Within DFT (LDA), the (010) surface of TaNbW2O8 in Cmmm (10.4 Å film) is found to have a nearest-neighbor distance averaged over all atoms of 1.945 angstrom, a geometric slab thickness excluding atomic radii of 10.01 angstrom and a shortest interatomic distance of 1.857 angstrom.